{"formula": "MnBa2O3", "sg": "No. 15", "xc": "r²SCAN", "calculated E_gap [eV]": 2.07}
{"formula": "ScTlO2", "sg": "No. 59", "xc": "DD-r2SCANH with spin-orbit coupling", "calculated E_gap [eV]": 1.14}
{"formula": "Al2SiTe", "sg": "No. 33", "xc": "r²SCAN", "calculated E_gap [eV]": 1.33}
{"formula": "GaSc36Ge18N18", "sg": "No. 187", "case": "ISPIN = 1", "xc": "r²SCAN", "calculated E_gap [eV]": 0.00}